[MACE-MPA-0 (machine-learned potential)] La3YSc2O6 (space group C2/m): B_0 = 95 GPa
[DFT-PBEsol] Au3Ag3Ga (space group P63/m): B_0 = 135 GPa
[DFT (r2SCAN)] HfLi2Au2Hg (space group Cm): B_0 = 63 GPa
[MACE-MPA-0 (machine-learned potential)] W3FeS4 (space group P-1): B_0 = 106 GPa
[rVV10] TiZr2TaSe8 (space group P2/m): B_0 = 38 GPa
[PET-OMat-S (machine-learned potential)] Zr3Au2Zn4 (space group C2/m): B_0 = 109 GPa
[SevenNet-l3i5 (machine-learned potential)] Cr5Ir (space group P4/mmm): B_0 = 195 GPa
[EAM (force field)] Fe3Co8Pd2 (space group C2/m): B_0 = 161 GPa
[PET-OMAD-S (machine-learned potential)] CaAg2GeS4 (space group I222): B_0 = 47 GPa
[PET-OMat-S (machine-learned potential)] BaCoSe2O8 (space group C2/m): B_0 = 43 GPa
[PET-MAD-S 1.6 (machine-learned potential)] RuPdAs (space group F-43m): B_0 = 177 GPa
[SevenNet-0 (machine-learned potential)] MgHf2O5 (space group Cmcm): B_0 = 141 GPa
[SevenNet-0 (machine-learned potential)] YScSn (space group P4/nmm): B_0 = 68 GPa
[PET-MAD-S 1.6 (machine-learned potential)] Au2Ag3 (space group R-3m): B_0 = 106 GPa
[DFT-PBEsol] BaCaZn (space group P4/nmm): B_0 = 20 GPa
[MACE-MPA-0+D3(BJ) (machine-learned potential)] Ca2LaInSeS3 (space group Pm): B_0 = 37 GPa